1. AlCo2Ni [I4/mmm, tetragonal], cadmium atom occupying an aluminum lattice site (CdAl), 20% Cd doping: DFT (r2SCAN) electronic DOS in a window of about ±0.4 eV centered on the Fermi energy 0.773 states/eV per atom, spin polarization near E_F -59.71 %, net magnetic moment of the simulation cell (spin only) 18.44 μB, highest spin moment of any atom 1.748 μB
2. B2 AlCo [Pm-3m, cubic], neutral antisite cobalt on the aluminum sublattice (CoAl), supercell of 32 atoms: DFT (PBE) electronic DOS in a window of about ±0.4 eV centered on the Fermi energy 0.602 states/eV per atom, spin polarization near E_F -10.43 %, highest spin moment of any atom 1.536 μB
3. C3N3Nb3Ta2W [P31m, trigonal], neutral tantalum vacancy (VTa), supercell of 36 atoms: DFT (r2SCAN) (remark: doubtful: the average over energy may be far from the value at the Fermi level itself, and can even change the other way) electronic DOS in a window of about ±0.4 eV centered on the Fermi energy 0.341 states/eV per atom
4. As3NaZn4 [R-3m, rhombohedral]: DFT (PBE) electronic DOS in a window of about ±0.4 eV centered on the Fermi energy 0.056 states/eV per atom
5. GaTe4V [P2/m, monoclinic], neutral vanadium vacancy (Vac(V)), supercell of 24 atoms: PBE+D3(BJ) electronic DOS in a window of about ±0.4 eV centered on the Fermi energy 0.674 states/eV per atom, spin polarization near E_F 0.71 %, net magnetic moment of the simulation cell (spin only) 0.801 μB, highest spin moment of any atom 1.302 μB
6. CoNi3Si8 [Cmmm, orthorhombic]: DFT (PBE) electronic DOS in a window of about ±0.4 eV centered on the Fermi energy 0.219 states/eV per atom
7. AlReV2 [Fm-3m, cubic]: DFT-LDA electronic DOS in a window of about ±0.4 eV centered on the Fermi energy 1.125 states/eV per atom, ΔH_mix relative to AlRe3 (Fm-3m) and AlV3 (Fm-3m) -154.0 meV/atom
8. BeTa2 [I4/mcm, tetragonal]: DFT (PBEsol) electronic DOS in a window of about ±0.4 eV centered on the Fermi energy 0.693 states/eV per atom
9. CN2Nb2Ta [P3m1, trigonal], neutral tantalum vacancy (VTa), supercell of 24 atoms: SCAN electronic DOS in a window of about ±0.4 eV centered on the Fermi energy 0.309 states/eV per atom
10. LaNdTe6, neutral neodymium vacancy (VNd) in a sheet, supercell of 32 atoms: DFT (PBEsol) electronic DOS in a window of about ±0.4 eV centered on the Fermi energy 0.972 states/eV per atom, spin polarization near E_F 47.05 %, net magnetic moment of the simulation cell (spin only) 9.304 μB, highest spin moment of any atom 3.122 μB
11. ordered GaAs0.2Sb0.8 [R3m, rhombohedral]: DFT (PBEsol) (remark: doubtful) electronic DOS in a window of about ±0.4 eV centered on the Fermi energy 0.045 states/eV per atom
12. Ti3TaNb2C6 [P2/m]: SCAN electronic DOS in a window of about ±0.4 eV centered on the Fermi energy 0.280 states/eV per atom
13. Hf3ReS8 [P-6m2, hexagonal], antimony atom occupying a hafnium lattice site (SbHf) (site 1 of 2), site fraction 1/9: vdW-DF2 electronic DOS in a window of about ±0.4 eV centered on the Fermi energy 0.306 states/eV per atom
14. CMo3N3Nb [P3m1, trigonal], neutral nitrogen vacancy (VN) (site 1 of 3), supercell of 32 atoms: DFT (PBEsol) electronic DOS in a window of about ±0.4 eV centered on the Fermi energy 0.435 states/eV per atom
15. Al8CuPt3 [Cmmm, orthorhombic], gallium atom occupying an aluminum lattice site (GaAl) (next to 4 Pt), site fraction 1/16: DFT (PBEsol) electronic DOS in a window of about ±0.4 eV centered on the Fermi energy 0.365 states/eV per atom
16. NaLaNi4Si2 [P-6m2], neutral Ni vacancy (site 2 of 2), 32-atom cell: DFT (PBEsol) electronic DOS in a window of about ±0.4 eV centered on the Fermi energy 0.638 states/eV per atom
17. As7Bi [R3m, rhombohedral]: DFT (PBEsol) (remark: doubtful) electronic DOS in a window of about ±0.4 eV centered on the Fermi energy 0.163 states/eV per atom
18. Ge5Si3C4 [Pm], Ga substituting for Ge (site 2 of 5), 10% Ga: GFN1-xTB (tight binding) electronic DOS in a window of about ±0.4 eV centered on the Fermi energy 0.113 states/eV per atom
19. Mn2CoNiSb2 [R3m], Bi substituting for Sb (next to 3 Co and 1 Ni), 1 in 8: DFT-LDA electronic DOS in a window of about ±0.4 eV centered on the Fermi energy 0.440 states/eV per atom, spin polarization near E_F 69.74 %, net magnetic moment of the simulation cell (spin only) 28.12 μB, highest spin moment of any atom 3.744 μB
20. Ba2NbTiO6 [P4/mmm], neutral O vacancy (next to 2 Nb), 30-atom cell: DFT (PBEsol) electronic DOS in a window of about ±0.4 eV centered on the Fermi energy 0.322 states/eV per atom
21. Hg2STe [R3m], Sb substituting for Te, 1 in 7: DFT (PBEsol) electronic DOS in a window of about ±0.4 eV centered on the Fermi energy 0.173 states/eV per atom
22. PdPtTe2 [P-3m1], neutral Te-on-Pt antisite, 36-atom cell: DFT (PBEsol) electronic DOS in a window of about ±0.4 eV centered on the Fermi energy 0.501 states/eV per atom
23. B2ReTi2 [P4/mbm, tetragonal], fluorine atom occupying a boron lattice site (FB), 25% F doping: DFT-LDA electronic DOS in a window of about ±0.4 eV centered on the Fermi energy 0.320 states/eV per atom
24. N6Nb2Ta3Ti [Pm, monoclinic], neutral tantalum vacancy (VTa) (site 3 of 3), supercell of 24 atoms: r2SCAN+rVV10 (remark: doubtful: the average over energy may be far from the value at the Fermi level itself, and can even change the other way) electronic DOS in a window of about ±0.4 eV centered on the Fermi energy 0.249 states/eV per atom
25. Ni3AgCu2Sn2 [Cmmm], Zn substituting for Cu (next to 8 Ni and 4 Sn), 25% Zn: DFT (PBE) electronic DOS in a window of about ±0.4 eV centered on the Fermi energy 0.448 states/eV per atom
26. NiPtSi2 [Pmn2_1, orthorhombic], zinc atom occupying a nickel lattice site (ZnNi), site fraction 1/8: vdW-DF2 electronic DOS in a window of about ±0.4 eV centered on the Fermi energy 0.306 states/eV per atom
27. Si2GeC [P-4m2]: GFN1-xTB (tight binding) electronic DOS in a window of about ±0.4 eV centered on the Fermi energy 0.111 states/eV per atom, Hill-averaged shear modulus G_H 65.79 GPa, modulus of elasticity (Hill average) 167.9 GPa, ν_VRH 0.276, longitudinal sound velocity v_l (polycrystalline) 7.706 km/s, polycrystalline transverse sound velocity 4.284 km/s
28. C4Nb2TaTi [P2/m, monoclinic], neutral tantalum vacancy (VTa), supercell of 32 atoms: DFT (r2SCAN) electronic DOS in a window of about ±0.4 eV centered on the Fermi energy 0.264 states/eV per atom
29. Mn [Fm-3m, cubic], neutral interstitial carbon atom (C(i)), supercell of 27 atoms: DFT-LDA (remark: doubtful) electronic DOS in a window of about ±0.4 eV centered on the Fermi energy 1.396 states/eV per atom
30. ordered Zr0.2Ti0.8N [C2/m, monoclinic]: DFT (r2SCAN) electronic DOS in a window of about ±0.4 eV centered on the Fermi energy 0.405 states/eV per atom
31. dhcp Al [P6_3/mmc, hexagonal], neutral lattice vacancy (VAl) (site 1 of 2), supercell of 48 atoms: DFT-LDA (remark: doubtful) electronic DOS in a window of about ±0.4 eV centered on the Fermi energy 0.431 states/eV per atom
32. SrPbNb2O6 [P4/mmm], In substituting for Pb, 1 in 4: DFT (PBE) electronic DOS in a window of about ±0.4 eV centered on the Fermi energy 0.281 states/eV per atom